[HSE] Sr4SnSiO8 in F222 (remark: doubtful: it includes the strain energy of another functional's geometry): formation energy referenced to the Fddd phases of Sr2SiO4 and Sr2SnO4 = 22.11 meV atom⁻¹